First-principles data

With MACE-MPA-0 (machine-learned potential), we obtain for a neutral niobium monovacancy in Li2 Nb1 O6 Ta1 (R3, No. 146) (pure-element reservoirs, 40-atom supercell) a defect formation energy of 13.90 eV.

Calculations on gallium incorporated on the silicon sublattice (5-fold site) in La1 Pt2 Si2 (Cmme, No. 67) (1 of 12 replaced) with PET-OMat-S (machine-learned potential) yield a substitution energy of 0.27 eV.

Calculations on neutral antisite selenium on the tungsten sublattice (site 1 of 4) in ordered WS0.75Se1.25 (P3m1, No. 156) (36 atoms per supercell) with PBE+D3(BJ) yield a mean outward shift of the defect site's first shell of neighbours of 0.132 Å and a largest shift of a host atom of 0.176 Å.

Calculations on the Ir1 Si2 Ta1(100) surface (Pmn21, No. 31) (6.2 Å slab) with LDA (remark: doubtful: it includes the strain energy of another functional's geometry) yield a surface energy of 1.70 J/m2.

With r2SCAN, we obtain for the orthorhombic TiNiSi(001) surface (Pnma, No. 62) (3.5 Å slab) a surface energy of 2.49 J/m2.

Calculations on SnGe (R-3m) with PBEsol (remark: doubtful: it includes the strain energy of another functional's geometry) yield an energy of formation of 0.03 eV/atom.

Calculations on Al1 In4 P4 Sb1 (I-4, No. 82) with PET-OMAD-S (machine-learned potential) yield a volume of 25.7 Å³/atom.

Calculations on the Ga1 N3 Sc2(10-10) surface (P-3m1, No. 164) (5.5 Å slab) with PBEsol (remark: doubtful: it includes the strain energy of another functional's geometry) yield a surface energy of 2.01 J/m2.

With PBE, we obtain for ordered Si0.25Ge0.75 (P-4m2, No. 115) a bulk modulus of 68 GPa.

With PBEsol, we obtain for the B2 N1 P1(11-20) surface (P3m1, No. 156) (8.6 Å slab) an electron affinity of 3.98 eV.

With SevenNet-l3i5+D3(BJ) (machine-learned potential), we obtain for Li4 Nb3 O12 Ta1 (R3, No. 146) a volume of 10.7 Å³/atom.

With PBEsol, we obtain for the (001) surface of anatase-type ZrO2 (I41/amd) (13.3 Å film) a surface energy of 1.22 J/m2. In the lab, ZrO2 (monoclinic, P21/c) shows a mean surface energy of 3.4 J/m² (surface enthalpy, anhydrous surface, averaged over facets, calorimetry on nanoparticles).

With PBE, we obtain for Co1 Ge1 Ni1 Si1 (Pmc21, No. 26) a volume of 12.8 Å³/atom.

Calculations on Cr1 Mo5 Si2 (P-4m2, No. 115) with PBE yield an energy of formation of -0.29 eV/atom.

Calculations on ReWMoO9 (P3m1) with PET-MAD-S 1.6 (machine-learned potential) yield an elastic Debye temperature of 596.1 K.

With PBEsol, we obtain for the ordered TaAs0.5P0.5(010) surface (Imm2, No. 44) (3.4 Å slab) (remark: doubtful: it includes the strain energy of another functional's geometry) a surface energy of 2.05 J/m2.